Calculated properties

When ClF adsorbed on the clean Cu(111) surface (coverage 1.14 per nm², reacted: split into F (on Cu) and Cl (on Cu), 1 Cl-F bond opened) is calculated with r²SCAN+rVV10, the shortest bond from adsorbate Cl to surface Cu is 2.34 Å and the shortest bond from adsorbate F to surface Cu is 2.04 Å.